Simulation summary

Within PBE0-D3(BJ)//ωB97X-D3(BJ), the reactant complex of the gas-phase protolysis MoH2Cp2 + H2O2 → MoH(OOH)Cp2 + H2 (spin singlet) (remark: not checked against measurements) is found to have an enthalpy minus the summed enthalpies of the isolated reactants, all at 298 K of -34.1 kJ mol⁻¹.